HSE06 on r²SCAN geometries run on amorphous form of Ga₂O₃, Ga atom (bonded to 4 O at 1.83 to 1.95 Å), quenched, defect-free, sample ID 5 (remark: such values missed their lab check; a learned potential made the glass) finished: quadrupole coupling C_Q of ⁷¹Ga = 20.1 MHz
r2SCAN meta-GGA run on amorphous Ga-Zn oxide (Ga:Zn = 2:1), Ga atom (bonded to 4 O at 1.78 to 1.92 Å), defect-free, quenched sample 4 (remark: such values missed their lab check; a learned potential made the glass) finished: quadrupole coupling C_Q of ⁷¹Ga = 18.2 MHz, field-gradient asymmetry η = 0.69
HSE06 on r²SCAN geometries run on amorphous In-Ga-Zn oxide (In:Ga:Zn = 1:4:1), Ga atom (bonded to 4 O; 2.73 Å from the defect) at an O vacancy holding one H (charge -1; as H on metal; the missing O was bonded to 3 Ga; nearest metals Ga at 1.6 Å, Ga at 1.7 Å, Ga at 2.1 Å, Ga at 3.4 Å and Ga at 3.5 Å) (remark: such values missed their lab check; a learned potential made the glass; metals trap two of the electrons, and in HSE06 such forms are almost never as stable as charge +1) finished: quadrupole coupling C_Q of ⁷¹Ga = 15.7 MHz
r2SCAN meta-GGA run on a-Ga-Zn-O (cation ratio Ga:Zn = 1:1), Ga atom (bonded to 4 O; 3.65 Å from the defect) at an O vacancy (charge +2; the missing O was bonded to 2 Ga and 2 Zn; nearest metals Ga at 2.2 Å, Zn at 2.4 Å, Zn at 2.5 Å, Ga at 2.6 Å and Ga at 3.2 Å) (remark: such values missed their lab check; a learned potential made the glass) finished: quadrupole coupling C_Q of ⁷¹Ga = -12.6 MHz, field-gradient asymmetry η = 0.77
r2SCAN meta-GGA run on a-Ga-Zn-O (cation ratio Ga:Zn = 5:1), Ga atom (bonded to 4 O at 1.83 to 1.87 Å), quenched, defect-free, sample ID 6 (remark: such values missed their lab check; a learned potential made the glass) finished: quadrupole coupling C_Q of ⁷¹Ga = -11.8 MHz, field-gradient asymmetry η = 0.47
r2SCAN meta-GGA run on a-In-Ga-O (cation ratio In:Ga = 1:2), Ga atom (with a share of the trapped electrons; neighbours O at 1.87, 1.89 and 1.91 Å; nearest metal Ga at 2.53 Å; 2.46 Å from the defect) at interstitial H (charge -1; as a hydroxyl; nearest metals Ga at 2.5 Å, Ga at 2.6 Å, In at 2.6 Å, Ga at 2.8 Å and In at 2.8 Å) (remark: such values missed their lab check; a learned potential made the glass; metals trap two of the electrons, and in HSE06 such forms are almost never as stable as charge +1; includes a lasting rearrangement of the glass) finished: quadrupole coupling C_Q of ⁷¹Ga = -17.2 MHz, field-gradient asymmetry η = 0.46
LAK on r²SCAN geometries run on amorphous In-Ga oxide (In:Ga = 1:5), Ga atom (bonded to 5 O; 3.07 Å from the defect) at an O vacancy (charge 0; the missing O was bonded to 1 In and 2 Ga; nearest metals In at 1.8 Å, Ga at 1.8 Å, Ga at 3.0 Å, Ga at 3.1 Å and Ga at 3.5 Å) (remark: such values missed their lab check; a learned potential made the glass) finished: quadrupole coupling C_Q of ⁷¹Ga = -22.5 MHz
HSE06 on r²SCAN geometries run on amorphous Ga-Zn oxide (Ga:Zn = 1:2), Ga atom (bonded to 4 O; 3.81 Å from the defect) at an O vacancy (charge +2; the missing O was bonded to 1 Ga and 2 Zn; nearest metals Zn at 2.1 Å, Zn at 2.1 Å, Ga at 2.5 Å, Zn at 2.9 Å and Zn at 3.3 Å) (remark: such values missed their lab check; a learned potential made the glass; includes a lasting rearrangement of the glass) finished: quadrupole coupling C_Q of ⁷¹Ga = 11.4 MHz
r2SCAN meta-GGA run on amorphous In-Ga-Zn oxide (In:Ga:Zn = 2:3:1), Ga atom (neighbours O at 1.85, 1.87, 2.15 and 2.16 Å; H at 1.58 Å; nearest metal In at 3.29 Å; 1.58 Å from the defect) at an O vacancy holding two H (charge +2; as one H on metal and a hydroxyl; the missing O was bonded to 2 In and 2 Ga; nearest metals Ga at 1.9 Å, Ga at 2.4 Å, In at 2.5 Å, In at 3.0 Å and In at 3.4 Å) (remark: such values missed their lab check; a learned potential made the glass; the sign means little, as η is near 1) finished: quadrupole coupling C_Q of ⁷¹Ga = 27.6 MHz, field-gradient asymmetry η = 0.99
HSE06 on r²SCAN geometries run on amorphous oxide with a metal composition of In:Ga:Zn = 3:2:1, Ga atom (bonded to 4 O; 3.25 Å from the defect) at an O vacancy (charge +2; the missing O was bonded to 1 In, 2 Ga and 1 Zn; nearest metals In at 2.3 Å, Zn at 2.4 Å, Ga at 2.6 Å, Ga at 2.7 Å and Ga at 3.1 Å) (remark: such values missed their lab check; a learned potential made the glass; the sign means little, as η is near 1) finished: quadrupole coupling C_Q of ⁷¹Ga = -19.7 MHz